1. zinc-blende GaAs (F-43m), B on Ga's site next to Sn on Ga's site, charge +1, atom: As with 1 B at 2.17 Å, 2 Ga at 2.51 Å and 1 Sn at 2.63 Å, 2.2 Å from the defect: r2SCAN ΔSCF (remark: such values missed their lab check; one k-point can split like atoms by about 0.3 eV) As 3d core-level shift relative to the perfect crystal 0.68 eV, initial-state component of the arsenic 3d XPS chemical shift, referenced to the defect-free host 0.75 eV, screening contribution to the As 3d binding-energy shift with respect to the pristine crystal -0.07 eV
2. cubic BAs (F-43m, cubic), pair made of Si incorporated on the B sublattice and a B vacancy defect, charge -2, atom: As with 3 B at 2.07 Å, 2.0 Å from the defect: HSE06 ΔSCF on r2SCAN geometries (remark: such values missed their lab check; one k-point can split like atoms by about 0.3 eV) As 3d core-level shift relative to the perfect crystal -2.19 eV